Simulation summary

Formula  Theory  Sb-O distance to the leaving ligand in the reactant [Å]  Total Wiberg-Mayer bond order to the leaving ligand  Relaxed force constant of the bond that breaks [N/m]  Bader charge on the leaving ligand in the reactant [e]  Electronic dissociation energy to unrelaxed fragments [kJ/mol]
the gas-phase reaction Sb(OMe)3 → Sb(OMe)2 + OMe  PBE0-D3(BJ)  1.960  0.72  303  -0.65  326